Calculated properties

Crystal; Case; Method; Remark; A_iso(⁵⁷Fe) [MHz]; ⁵⁷Fe dipolar hyperfine parameter A_dip (A∥ = A_iso + 2A_dip) [MHz]
monoclinic Ga2O3; N_O–Fe_Ga complex, charge +1, spin 5/2, on the Ga site with 6 O at a mean 2.00 Å and the O site with 3 Ga at a mean 1.87 Å, about Cs symmetry, nucleus: Fe with 5 O at 1.94 to 2.13 Å and 1 N at 2.09 Å, part of the defect and with the most spin; DD-PBE0 on HSE06 geometries; "transition-metal guests' couplings missed their lab check; the orbital term is left out, and may be large"; -20.7; -0.26